DFT results

| Crystal | Symmetry | System | Method | Result |
|---|---|---|---|---|
| trigonal Ca2 Ga6 La1 | P-31m | neutral Ga vacancy defect (v_Ga), 54-atom supercell | r²SCAN | density of states within about 0.4 eV of the Fermi level 0.444 states/eV per atom |
| orthorhombic Cu1 Ir1 Zr1 | Cmcm | (1 0 0) facet, 4.2 Å thick film | HSE | density of states within about 0.2 eV of the Fermi level 0.454 states/eV per atom |
| Al1 Ta2 | - | (101) slab, roughly 10 Å in thickness, outermost Al sites occupied by B | GGA-PBEsol | work function 3.74 eV |
| rhombohedral Ge1 P3 Te4 Y8 | R-3m | neutral Y vacancy defect (v_Y) (next to 1 Ge, 2 P and 3 Te), 32-atom supercell | r²SCAN | mean outward shift of the defect site's first shell of neighbours 0.002 Å; largest shift of a host atom 0.106 Å |
| trigonal Al3 Co1 | P-3m1 | - | SevenNet-l3i5 (machine-learned potential) | volume 14.4 Å³/atom |
| orthorhombic Ni1 Zr3 | Cmcm | - | GGA-PBEsol | calculated band gap 0.00 eV |
| Ca3Ir2Si4 | C2/m | Ta substituting for Ca (8-fold site), 1 in 9 | r²SCAN | density of states within about 0.4 eV of the Fermi level 0.396 states/eV per atom |
| orthorhombic Mo1 Pt2 | Immm | - | PET-OMat-S (machine-learned potential) | formation energy -0.38 eV/atom |
| tetragonal V8 Zn1 | I4/mmm | Mo-on-vanadium substitution (Mo_V) (next to 12 V and 2 Zn), 1 of 24 replaced | DFT-LDA | density of states within about 0.4 eV of the Fermi level 1.260 states/eV per atom |
| Co3Cu2 | R-3m | (10-11) surface, 6.4 Å film | MACE-MPA-0 (machine-learned potential) | surface energy 2.03 J/m2 |
| Ru3PtAl4 | Pmmm | - | optB88-vdW | density of states within about 0.4 eV of the Fermi level 0.520 states/eV per atom |
| Ti4Ru5Sn | P4/mmm | (110) surface, 8.7 Å film | HISS | calculated band gap 0.00 eV |